We ran r2SCAN+rVV10 on SiB₆CP₆ (112̄0) (R3m) and found that its surface energy per unit area is 2.33 J/m2.
We ran DFT-r2SCAN on SrLaScSiO₆ (R3) and found that its V/N is 11.5 Å³ per atom.
We ran DFT-r2SCAN on AlW₃N₆ (P6₃/mcm) and found that its V/N is 10.9 Å³ per atom.
We ran r2SCAN+rVV10 on HgCdBe₃Se₅ (P2₁) and found that its ρ_calc is 5.81 g/cm3 and its signed distance to the hull of all other phases (positive above) is 37 meV per atom.
We ran band alignment in G0W0 (on r2SCAN's bands) on LaAcN₂ (010) (Pna2₁) (atoms: as cut) and found that its E_vac − E_VBM at the G0W0 level is 3.46 eV and its depth of the G0W0 quasiparticle conduction band edge below the vacuum level is 1.88 eV.
We ran r2SCAN+rVV10 on TlNb₂S₄ (0001) (R3̄m) and found that its WF is 6.10 eV.
When Ir₃PtSn₄ (Pmna) is calculated with DFT-r2SCAN, the ρ_calc is 13.18 g/cm3, the signed distance to the hull of all other phases (positive above) is -4 meV per atom, the cohesive energy is 5.37 eV per atom and the total density of states (TDOS) at EF is 0.36 per eV per atom.
We ran DFT-r2SCAN on PbScIn₅Hf(BO₃)₈ (R3) and found that its E_f is -2.51 eV per atom.
When MnTiF₈ (100) (C2/m) is calculated with HSE06, as a correction to r2SCAN+rVV10, the ionisation energy calculated with HSE06 is 11.85 eV and the electron affinity χ of the lowest-energy surface calculated with HSE06 is 8.19 eV.
We ran DFT-r2SCAN on KAgCO₃ (Ibca) and found that its ρ_calc is 4.00 g/cm3, its signed distance to the hull of all other phases (positive above) is -42 meV per atom and its cohesive energy is 4.73 eV per atom. When KAgCO3 (phase not stated) is measured, the density is 3.769 g/cm³.
When CdGa₃₂Al₃N₃₆ (P3) is calculated with DFT-r2SCAN (remark: the magnetic order is undecided), the maximum magnetic moment on an individual atom is 0.11 Bohr magnetons, the Js is 0.01 T and the absolute DOS spin polarization at EF is 67 %.
We ran DFT-r2SCAN on Pt₂Hf₇N₆ (R3̄m) and found that its shear modulus of elasticity is 105 GPa and its Young's modulus E is 274 GPa.